Computed values

According to LAK on r2SCAN geometries, an In atom (neighbours O at 2.08, 2.14, 2.21 and 2.29 Å; nearest metal Zn at 2.81 Å; 1.78 Å from the defect) with the most spin in its sphere at an O vacancy (charge +1; the missing O was bonded to 1 In, 1 Ga and 1 Zn; nearest metals In at 1.8 Å, Ga at 2.2 Å, Zn at 2.2 Å, Zn at 2.8 Å and Ga at 3.0 Å) in amorphous InGaZnO4 (cooled at 3 K/ps) (remark: a learned potential made the glass; it may ionize in a larger cell; this form is never the stable one in HSE06) has a site-projected s spin magnetisation (PAW sphere) of 0.104 electrons, a np↑ − np↓ within the atomic PAW sphere of 0.047 electrons and an on-site d spin population (PAW sphere) of 0.005 electrons.

At the PBEsol on rescaled r2SCAN geometries level, H_i in Ti2N (dititanium nitride) (space group P42/mnm, no. 136) (most stable site, H next to 4 Ti, H taken from H2 gas) (remark: not checked against measurements) shows an energy of solution ΔE_sol (ZPE not included) of -0.64 eV and an energy of dissolution (r2SCAN ZPVE included) of -0.57 eV.

According to r²SCAN, a Zn atom (bonded to 4 O at 1.94 to 1.99 Å) in non-crystalline In–Ga–Zn oxide with [In]:[Ga]:[Zn] = 5:1:6 (defect-free, quenched sample 2) (remark: such values missed their lab check; a learned potential made the glass) has a ⁶⁷Zn quadrupole coupling C_Q (eQV_zz/h) of 17.2 MHz and a η (EFG) of 0.49.

According to RPBE-D3//r2SCAN+rVV10, O2 adsorbed on hydroxylated monoclinic HfO2(-111), with 2.3 terminal OH, 2.3 bridging OH and 2.3 H2O per nm² (coverage 0.76 per nm², intact) (remark: not checked against measurements) has an electronic adsorption energy ΔE_ads, exothermic negative of -0.09 eV.

According to r²SCAN, the recoil ejection of Cl from the surface of (2×1)-reconstructed silicon (100) surface with one chlorine atom bonded to each dimer atom (kick 50° from the outward normal at a random open azimuth to the Cl atom, which has 1 Cl-Si bond to the surface and is outermost, 1.18 nm² cell at 0 K) (remark: on a coarse k-mesh that may miss the band edges) has a calculated pre-kick E_gap of the slab of 1.54 eV.

According to r²SCAN, Cr_i in CuAu-ordered Ga0.5Al0.5As (space group P-4m2, no. 115) (an ordered alloy) has a nearest-neighbour Cr–Ga distance, charge state 0 of 2.50 Å.

At the r2SCAN ΔSCF on r2SCAN+rVV10 geometries level, a C atom (in CHO2; bonded to H and 2 O) of reacted HCOOH (split into CHO2 (on Ta) and H (on N)) on bare cubic TaN(100), distorted (coverage 0.65 per nm²) (remark: its lab check passed, but had no case like this; the thin slab distorts; the surface is metastable, as it has a lower form; the slab is probably too thin, so it may be 0.4 eV off; other products may be lower) shows a C 1s core-level binding energy (CLBE, Fermi-level reference, aligned to one measured peak) of 287.56 eV.

At the RPBE at r2SCAN's lattice level, C on O's site next to Zn on In's site in bixbyite In2O3 (space group Ia-3) (charge +3, C1 symmetry, local vibrational mode: the 3rd highest of 3, mainly a stretch of Zn-C) (remark: its lab check passed, but had no case like this) shows a harmonic vibrational wavenumber of 747 1/cm.

According to scalar-relativistic MP2, an isolated pair of neutral H and Ti atoms (lowest electronic state found, classical scattering by the repulsive part of the potential, by centre-of-mass energy) (remark: not checked against measurements; less sure, as one determinant describes the pair poorly) has a transport cross section at 100 eV of 0.797 Å², a transport cross section at 300 eV of 0.355 Å², a transport cross section at 1000 eV of 0.110 Å² and a transport cross section at 3000 eV of 0.0295 Å².

At the r2SCAN+rVV10 level, isolated Cu(ads) at step B (triangular microfacet) of Co(0001) shows an E(step foot) − E(terrace) of -0.537 eV.

According to ωB97M-V, the gas-phase reaction Nb(OtBu)5 → Nb(OH)(OtBu)4 + Me2C=CH2 (remark: not checked against measurements) has a one-step enthalpy of the transition state relative to the reactants at 298 K of 197.3 kJ mol⁻¹, a one-step Gibbs energy of the transition state relative to the reactants at 298 K and 1 bar of 194 kJ mol⁻¹, a one-step Gibbs energy of the transition state relative to the reactants at 500 K and 1 bar of 191 kJ mol⁻¹, a one-step Gibbs energy of the transition state relative to the reactants at 700 K and 1 bar of 189 kJ mol⁻¹ and an activation entropy ΔS‡ at T = 298 K and p = 1 bar for a single step of 12 J/(mol K).

At the CCSD(T)-corrected RPA+rSE//r2SCAN+rVV10 level, SiCl4 adsorbed on α-cristobalite SiO2(101) with 4.9 Cl per nm² (coverage 0.61 per nm², intact) (remark: not checked against measurements) shows an electronic adsorption energy ΔE_ads, exothermic negative of -0.33 eV.

At the r²SCAN level, an In atom (bonded to 6 O at 2.12 to 2.32 Å) in amorphous InGaO_x (In/Ga = 3/1) (defect-free, quenched sample 2) (remark: such values missed their lab check, which had only other elements; a learned potential made the glass) shows a QCC C_Q for In-115 of -195 MHz and a η (EFG) of 0.79.

At the optB88-vdW//rev-vdW-DF2 level, RhAl(110) slab with Al/Rh termination and an AlF adsorbate layer (1.01 nm² cell) (remark: not checked against measurements; the surface itself rearranges; at best metastable in rev-vdW-DF2) shows an average adsorption energy per adsorbate at a coverage of 13.8 nm⁻² (negative if bound) of -2.06 eV.

According to r2SCAN+rVV10, NH on clean RuAl(110) (coverage 1.00 per nm², intact) (remark: this method missed its lab check) has an electronic adsorption energy ΔE_ads, exothermic negative of -5.04 eV.

According to rev-vdW-DF2, the reaction cyclo[CH(SiH3)CHCHCHCH]* → cyclo[CH(SiH2)CHCHCHCH]* + H* on Si-terminated hexagonal MoSi2(10-11) (remark: the saddle is mainly another motion than the bond's breaking) has a d(Si–H) at the transition state for the bond being cleaved of 1.59 Å, a rigid-slab imaginary frequency at the first-order saddle point, given as a positive number of 79 1/cm, a net charge on the adsorbate at the saddle point (Bader partitioning) of -1.18 e and a ΔZPE‡ (forward) of -0.03 eV.

At the binary-encounter-Bethe (BEB) theory on Hartree-Fock orbitals with an ωB97M-V threshold level, gaseous SH(NEt2) (name: (diethylamido)hydridosulfur) (remark: not checked against measurements) shows a total electron-impact ionization cross section at 70 eV of 16.6 Å², a total electron-impact ionization cross section at 100 eV of 16.1 Å², a total electron-impact ionization cross section at 200 eV of 12.7 Å², a total electron-impact ionization cross section at 500 eV of 7.39 Å² and a total electron-impact ionization cross section at 1000 eV of 4.46 Å².

According to optB88-vdW//rev-vdW-DF2, the decomposition of adsorbed SiIN(C(CH3)(NCH3))(CH3) to adsorbed SiN(C(CH3)(NCH3))(CH3) and an adsorbed iodine atom on the silicon-terminated (011) surface of IrSi (indexed with b < a < c) (remark: not checked against measurements) has a reaction energy relative to isolated adsorbed species, without coadsorbate interactions of -0.05 eV.

At the PBEsol ΔSCF on r2SCAN+rVV10 geometries level, a surface Zr atom (bonded to 6 O; 1.3 Å below the adsorbate-free surface's top heavy atom) beside reacted Cl2 (split into Cl (on Zr) and ClHO (with OH from the slab, on Zr)) on hydroxylated monoclinic ZrO2(-111), with 4.5 bridging OH per nm² (coverage 0.75 per nm²) (remark: its lab check passed, but had no case like this; its calibration, in a metal, may not carry over; other products may be lower; less sure for a transition metal in a compound) shows a Zr 3d5/2 BE (vs. E_vac of the adsorbate-free surface, one-point calibration to experiment) of 186.15 eV.

According to r2SCAN+rVV10, the reaction Si-CH3 + H2O → Si-OH + CH4 of one molecule with one Si-CH3 bond in organosilicate glass (SiCOH) with one methyl group to three Si (modelled as Si30C10O55H30) (at one 1.83 Å bond picked for a low transition state, with the attacked Si bonded to 3 O and 1 C, and the leaving C to 3 H and 1 Si at angles of 109°, 111° and 113° to the bond) (remark: the glass is a bond-switching model) has a ΔZPE of the pre-reaction complex (vs. free molecule + bare glass) of 0.07 eV, a change in zero-point energy from the isolated gas molecule and empty glass to the transition state of -0.02 eV and a change in zero-point energy on reaction, from the free gas and the empty glass to the reacted glass and the free by-product of 0.03 eV.

According to transition-state theory on optB88-vdW//r2SCAN+rVV10, the reaction Mo(CO)6 → Mo(CO)5* + CO at a full inhibitor layer of butylamine (bound by BuNH2 → C4H11N*; 1.7 per nm²), less one molecule per cell, on amorphous Si3N4 with 4.3 NH2 and 4.3 NH per nm² (1.16 nm² cell, gas at 10 Pa) (remark: not checked against measurements; its edge-sharing tetrahedra may be unusually reactive; one patch of a glass that a learned potential made; the slab has a lower form; with estimated vibrations) has a log10 of the site-normalised net rate (s⁻¹) at 150 °C, parallel reactions not considered of -5.6, a log10 of the site-normalised net rate (s⁻¹) at 250 °C, parallel reactions not considered of -4.6 and a log10 of the site-normalised net rate (s⁻¹) at 350 °C, parallel reactions not considered of -3.9.

At the rev-vdW-DF2//r2SCAN+rVV10 level, the reaction Si2H6(g) → Si2H5* + H* (dissociative adsorption) at the two atoms of one dimer (bare Ge and bare Ge) on clean Ge(001)-2×1, strained by −3.0% in its plane (2.41 nm² cell) (remark: not checked against measurements) shows an adsorption energy of the reactant before it reacts (negative values mean binding) of -0.39 eV and a reaction energy ΔE, separated reactants → product of -1.34 eV.

At the rev-vdW-DF2 level, CH3N(C)CH2CH(CH2)O adsorbed on the Ni(111) surface (remark: this method missed its lab check) shows a formation energy (gas-phase reference states: CH4, NH3, H2O, H2) of 5.00 eV.

At the r2SCAN + Landauer transport level, the asymmetric 27.8° grain boundary (2 -8 7)/(-10 4 1) (Σ13) in fcc Al (remark: this method missed its lab check) shows a RA of 0.376 fΩ m², an average probability that an electron coming from the (2 -8 7) grain is reflected of 33.4 %, an average probability that an electron coming from the (-10 4 1) grain is reflected of 35.6 % and an area-normalised Landauer conductance, G/A of 0.9175 ×10¹⁵ S/m².

According to r2SCAN+rVV10, the reaction O-[C4H12NSi]* + MoCl5 → O-MoCl4* + [C4H12NSi]Cl at a full inhibitor layer of bis(dimethylamino)dimethylsilane (bound by SiMe2(NMe2)2 + H* → SiC4H12N* + C2H7N; 1.8 per nm²) on OH-terminated amorphous Al2O3 (7.2 OH nm⁻²) (1.11 nm² cell) (remark: not checked against measurements; an unconfirmed saddle; one patch of a glass that a learned potential made; other bonds change too; the slab has a lower form) has an apparent activation energy relative to the separated reactants of 0.37 eV and an activation barrier from the adsorbed state of 1.04 eV.

According to r2SCAN-D4//ωB97X-D3(BJ), the gas-phase protolysis Cu(acac)2 + HI → Cu(acac)I + Hacac (Hacac: acetylacetone (enol), acac: acetylacetonate) (remark: the same calculation in ωB97M-V missed its lab check on activation energies) has an activation enthalpy ΔH‡ at 298 K for the doublet pathway from isolated reactants of -12.7 kJ mol⁻¹.

According to B2GP-PLYP-D3(BJ)//ωB97X-D3(BJ), electron-impact dissociative attachment of InOCl gas forming InCl and O⁻ (remark: not checked against measurements) has a thermochemical threshold at 0 K of 0.81 eV.

At the r2SCAN+rVV10 level, zinc blende AlN with Y on 50% of the cation sites (stress-free, one quasi-random Al24Y24N48 cell) (remark: not checked against measurements) shows a relative energy with respect to the wurtzite phase of 164.0 meV per formula unit.

According to PBEsol ΔSCF on HSE06 geometries, a Si atom (bonded to 5 N at 1.81 to 1.92 Å; 3.1 Å into the amorphous Si3N4 from the interface at the N face (000-1) of GaN) in a stack of GaN capped with Si3N4 on its polar surfaces (remark: atoms' shifts narrowly missed their lab check; one small model of the interface; the frozen core made Si's shifts 12% too large in test molecules) has an EB − ⟨EB⟩ for Si 2p (average taken inside the amorphous Si3N4) of 0.21 eV, an initial-state component of the silicon 2p chemical shift from the mean peak position inside the amorphous Si3N4 of 0.43 eV and an electronic relaxation contribution to the Si 2p BE shift from the average over interior silicon atoms of the amorphous Si3N4 of -0.22 eV.

According to GGA-PBEsol, a single Ru adatom on one layer of pseudomorphic Ru on Rh(111) (remark: the same calculation in r2SCAN+rVV10 missed its lab check on metal adatoms; functionals disagree on its spin; the added element's arrangement is assumed) has an adsorption energy relative to the free atom (negative = bound) of -6.521 eV.

At the GGA-PBEsol level, rock salt Al0.75Sc0.25N with Lu on 8.33% of the cation sites (stress-free, one quasi-random Al32Sc12Lu4N48 cell) (remark: not checked against measurements) shows an a lattice parameter of 4.239 Å.

At the HSE level, an O vacancy near the interface of amorphous Al2O3 on bixbyite In2O3(001) (0.1 Å into the amorphous Al2O3 from interface 1, at a site bonded to 2 Al + 2 In) (remark: one site in one model) shows an integrated spin density in charge state +1 of 1 μ_B, a min. Al-In distance across vacancy (charge state +1) of 3.40 Å and a largest Hirshfeld-projected spin on any one atom, an In atom, charge state +1 of 0.29 μ_B.